First-principles data

MoNb3C2N2 [P3m1] was studied in SevenNet-0 (machine-learned potential), where its formation energy equals -0.4 eV/atom. Within r²SCAN, BeMg2ZnS4 [P-42m] is found to have an electron effective mass of 0.28 m0. Within r²SCAN, MgAgCu2 [I-4m2] is found to have a formation energy of 0.0 eV/atom. Within r²SCAN, tetragonal SnZn4Se5 [I-4] is found to have an electron effective mass of 0.57 m0. Within PET-MAD-S 1.6 (machine-learned potential), tetragonal AgCuIn [I4mm] ((100) biaxial strain, ε∥ = -4.5%, ε⊥ = 0) is found to have a lowest optical phonon frequency at Γ (imaginary shown as negative) of 138.3 1/cm. Within r²SCAN, rhombohedral Ta2CoAl3 [R-3m] (uniaxially strained by +0.5% along [11-20]) is found to have a length of lattice vector a of 5.063 angstrom, a c of 11.77 angstrom, a volumetric mass density of 9.534 g/cc, an average nearest-neighbour interatomic distance of 2.590 angstrom, a shortest Co–X distance (X in the first shell) of 2.446 angstrom and a longest Co–X distance (X = first-shell neighbor) of 2.449 angstrom. rhombohedral Pb3MgS2Se2 [R3m] was studied in GGA-PBEsol, where its calculated Eg^dir equals 0.379 eV. Within MACE-MPA-0 (machine-learned potential), tetragonal YScGa2N4 [P4mm] (at the lattice parameters of YScIn2N4) (remark: without LO-TO splitting) is found to have a highest-frequency Γ mode without LO–TO splitting of 599 1/cm. orthorhombic Zn4SSe2Te [Pmm2] was studied in PET-OMAD-S (machine-learned potential), where its formation energy equals -0.6 eV/atom. rhombohedral Ge3SnO6 [R-3] was studied in GGA-PBEsol, where its cell volume per atom equals 12 Å³/atom. rhombohedral NaScPb2O6 [R3] ((10-10) in-plane biaxial strain of -0.5%) was studied in r²SCAN, where its E(ε) − E(0) equals 0.383 meV/atom and its average in-plane normal stress (+ tensile, − compressive) equals -0.929 GPa. Within r²SCAN, tetragonal Nb3Zn2In [P4/mmm] is found to have a N(E) within ~0.2 eV of EF of 0.464 states/eV per atom. Within HSE, tetragonal Cd4S3Se [I4/mmm] is found to have a calculated VBM–CBM gap of 0.8 eV. monoclinic Pd5Ge [C2/m] (at the lattice parameters of Cu5Ge) was studied in HISS, where its calculated VBM–CBM gap equals 0.0 eV. Within r²SCAN, rhombohedral indium oxide [R-3] (sheared by +2.25% between the [11-20] and [1-100] axes) is found to have an average nearest-neighbour interatomic distance of 2.117 angstrom, a shortest In–X distance (X in the first shell) of 2.096 angstrom and a longest In–X distance (X = first-shell neighbor) of 2.350 angstrom. rhombohedral Sc2SeTe [R3m] was studied in PET-OMat-S (machine-learned potential), where its cell volume per atom equals 23 Å³/atom. Within r²SCAN, orthorhombic PtCu [Pmmn] is found to have a volumetric mass density of 15.76 g/cc, an average nearest-neighbour interatomic distance of 2.565 angstrom, a length of lattice vector a of 2.707 angstrom, a cell parameter along the b axis of 3.792 angstrom, a c of 5.311 angstrom and a ⟨dNN⟩ (Cu site, 12-fold coordination) of 2.667 angstrom. In experiments on PtCu (hongshiite, R-3m), the density is 15.63 g/cm³. Within r2SCAN+SOC, orthorhombic In3AlAs4 [Pmm2] is found to have a formation energy of -0.4 eV/atom. Within GGA-PBEsol, trigonal Ba3OSe2 [P-3m1] is found to have a direction-averaged hole mass mh (harmonic mean) of 0.537 m0, a shear modulus (VRH average) of 17.74 GPa, a VRH-averaged elastic modulus E of 47.26 GPa, an elastic stiffness c11 of 62.57 GPa and an elastic stiffness c12 of 44.15 GPa. Within r²SCAN, triclinic In2P2S2TeSe5 [P1] is found to have a direction-averaged hole mass mh (harmonic mean) of 0.752 m0, a largest normal-mode wavenumber at the simulation cell's Brillouin-zone center of 529.6 1/cm and a mixing energy relative to InPSSe3 and InPSTe3 in the P1 structure of 5.728 meV/atom. Within rigid-ion Morse (force field), lithium niobate-type zinc metagermanate (uniaxially strained by +1% along [11-20]) is found to have an E(ε) − E(0) of 0.990 meV/atom and a longitudinal stress in uniaxial tension (+) or compression (−) of 3.313 GPa. Within vdW-DF-cx, orthorhombic BaNi2Si [Pmmn] is found to have a N(E) within ~0.2 eV of EF of 0.491 states/eV per atom. Within HSE, tetragonal TiRuCuSn [I-4m2] (at the lattice parameters of TiRuIrSn) is found to have a calculated VBM–CBM gap of 0.0 eV. Within GGA-PBEsol, orthorhombic HfTaC2 [Pmmn] is found to have an electron-phonon resistivity at 300 K of 17 μΩ cm. Within r²SCAN, orthorhombic BaAg2SnTe4 [I222] is found to have a volumetric mass density of 5.846 g/cc, an average nearest-neighbour interatomic distance of 2.836 angstrom, a length of lattice vector a of 7.595 angstrom, a cell parameter along the b axis of 8.241 angstrom, a c of 8.915 angstrom and a ⟨dNN⟩ (Te site, 2-fold coordination) of 2.738 angstrom. Within LC-ωPBE, monoclinic Cd3ZnSe3Te [Pm] ((010) biaxial strain, ε∥ = -2.4%, ε⊥ = 0) is found to have a calculated VBM–CBM gap of 6.4 eV. trigonal MoNb2AlC2 [P3m1] was studied in PET-OMat-S (machine-learned potential), where its elastic stiffness c44 equals 130.4 GPa, its VRH Poisson's ratio equals 0.257, its polycrystalline longitudinal elastic wave velocity vl equals 7.071 km s⁻¹, its transverse wave speed cT in a polycrystalline solid equals 4.046 km s⁻¹ and its Debye temperature from elastic constants equals 564.8 K. Within vdW-DF3-opt2, CrB-type yttrium monosilicide is found to have a N(E) within ~0.2 eV of EF of 0.528 states/eV per atom and a Fermi velocity averaged over the Fermi surface of 4.356 10⁵ m/s. trigonal Ba2SeH2 [P-3m1] was studied in r2SCAN+D4, where its direction-averaged hole mass mh (harmonic mean) equals 0.710 m0. Within HSE, BeO [Fm-3m] is found to have a calculated VBM–CBM gap of 10.4 eV. In experiments on BeO (adamantine), the band gap is 10.5 eV (300 K). Cu2CdSnSe3Te [Cm] was studied in r²SCAN (remark: without LO-TO splitting), where its highest-frequency Γ mode without LO–TO splitting equals 220 1/cm. cubic NiPt3Al8 [Pm-3m] was studied in EAM (force field), where its cell volume per atom equals 17 Å³/atom.